Computed values

Compound & Symmetry & Case & Theory & Remark & Result & experiment \\
\hline
titanium carbide (TiC) & - & (001)-oriented film, thickness ≈ 11 Å, V substituted for the outermost Ti & DFT-PBEsol & - & mean distance to the nearest neighbour 2.035 Å; height between the outermost atoms 8.514 Å; distance from a replaced site to the nearest atom of the rest of the film 1.902 Å & - \\
half-Heusler LuNiSb (110) surface & F$\bar{4}$3m & d$_{slab}$ = 4.4 Å & DFT-r2SCAN & - & electron affinity 3.28 eV & - \\
Cu$_2$SO$_4$ & Fddd & neutral antisite S on the Cu sublattice (S$_{Cu}$), 28-atom supercell, elemental reference states & r²SCAN+D3(BJ) & - & formation energy 0.93 eV & - \\
TiNbGeSi3 & C2 & (100) surface, 6.3 Å film & DFT-PBE & doubtful: it includes the strain energy of another functional's geometry & surface energy 1.83 J/m² & - \\
α-quartz SiO2 & P3221 & (0001) surface, 7.3 Å film & DFT (LDA) & - & ionization energy 8.68 eV & SiO2 (amorphous): ionisation energy = 9.4 eV \\
ordered Ga$_{0.5}$Al$_{0.5}$P & R3m & neutral vacancy on the P sublattice (V$_{P}$) (next to 3 Al and 1 Ga), 28-atom supercell, elemental reference states & DFT-PBE & - & formation energy 4.09 eV & - \\
SbAs$_4$ & C2/m & neutral vacancy on the Sb sublattice (V$_{Sb}$), 30-atom cell, Sb-rich growth conditions & DFT-PBEsol & doubtful: it includes the strain energy of another functional's geometry & formation energy 1.31 eV & - \\
VNi2 & - & (010) film, about 7 Å thick, with Cr for the outermost V & DFT-PBE & - & mean distance to the nearest neighbour 2.464 Å; height between the outermost atoms 5.252 Å; distance from a replaced site to the nearest atom of the rest of the film 2.457 Å & - \\
NaAg$_2$ intermetallic & Fd$\bar{3}$m & neutral H interstitial defect (H$_{i}$), 24-atom cell, Na-rich growth conditions & DFT-PBEsol & - & formation energy 0.41 eV & - \\
ordered Sb$_2$Se$_{0.5}$S$_{2.5}$ & - & two-dimensional structure & DFT-PBEsol & doubtful: the cell and its end members may not have kept one structure & energy of mixing from Sb2S3 and Sb2Se3 as such sheets 1.783 meV/atom & - \\
Ta2WCo9 & R-3m & (0001) surface, 12.3 Å film & EAM (force field) & - & surface energy 2.11 J/m² & - \\
bulk Janus 3R-MoSSe & - & two-dimensional structure, 1L & DFT-PBE & doubtful & electron affinity 3.50 eV & - \\
lanthanum zinc oxide (LaZn$_3$O$_4$) & P$\bar{4}$3m & - & MACE-MPA-0 (machine-learned potential) & - & formation energy -1.87 eV per atom & - \\
ordered GaP$_{0.25}$As$_{0.75}$ & Amm2 & neutral antisite P on the Ga sublattice (P$_{Ga}$) (next to 4 As), -1.5% biaxial (001) strain, 48-atom supercell, elemental reference states & PET-OMAD-S+D3(BJ) (machine-learned potential) & - & formation energy 1.69 eV & - \\
Pb3GeSi3C5 & P3m1 & neutral Pb vacancy (site 1 of 3), 36-atom cell, from the pure elements & DFT-PBEsol & doubtful: it includes the strain energy of another functional's geometry & formation energy 4.66 eV & - \\
lithium silver copper antimonide (Li$_4$AgCuSb$_2$) & R3m & - & r²SCAN+D4 & - & volume 16.6 Å³ per atom & - \\